Computed values

At the MS2 level, ordered In0.75Al0.125Ga0.125P0.25Sb0.75 [Imm2] (remark: doubtful: it includes the strain energy of another functional's geometry) shows a ΔE_mix vs. Amm2 In3GaPSb3 and Amm2 In3AlPSb3 of 0.320 meV atom⁻¹.